{"formula": "N vacancy near the interface of Si3N4 on polar Al0.25Ga0.75N surfaces", "case": "3.4 Å into the amorphous Si3N4 from interface 1, the metal face, (0001), of Al0.25Ga0.75N against Si3N4, at a site bonded to 3 Si", "xc": "HISS", "remark": "one site in one model; includes a wider rearrangement of the stack; the same calculation in HSE06 missed its lab check", "transition level above valence band of Al0.25Ga0.75N (+1/0) [eV]": 3.25, "transition level above valence band of Al0.25Ga0.75N (0/-1) [eV]": 3.55}
{"formula": "an O vacancy near the interface of Al2O3 on Al0.25Ga0.75N(0001)", "case": "1.1 Å into the amorphous Al2O3 from interface 1, the Ga face, (0001), of Al0.25Ga0.75N against Al2O3, at a site bonded to 2 Al + 1 Ga", "xc": "r²SCAN", "remark": "one site in one model; a lower structure may be missing; the same calculation in HSE06 missed its lab check", "transition level above valence band of Al0.25Ga0.75N (+2/0) [eV]": 1.96}